First-principles data

the transition state for diffusion of H into the Ru(0001) surface, the most weakly bound atom of an adsorbed layer of 15.7 H atoms/nm² (9 per cell), with the others left on the surface, between its most stable site on the surface and that up to 2.15 Å deep by rev-vdW-DF2 → vertical position of H above the clean surface's outermost atoms -0.24 Å, H–Ru nearest-neighbour distance 1.72 Å, nearest-neighbor H–H distance between this atom and the rest of the layer 3.04 Å, Bader net atomic charge Q(H) -0.21 e
subsurface interstitial H under the Rh(100) surface, 1.7 H atoms/nm², most stable site up to 2.15 Å deep by rev-vdW-DF2 → vertical position of H above the clean surface's outermost atoms -1.70 Å, H–Rh nearest-neighbour distance 1.79 Å, Bader net atomic charge Q(H) -0.04 e
atomic H adsorbate on the Cu(111) slab, 5 H* per cell, areal density 9.9 nm⁻², weakest-binding H at its minimum-energy site, other H* staying adsorbed by rev-vdW-DF2 → vertical position of H above the clean surface's outermost atoms 1.01 Å, H–Cu nearest-neighbour distance 1.74 Å, nearest-neighbor H–H distance between this atom and the rest of the layer 3.88 Å, Bader net atomic charge Q(H) -0.24 e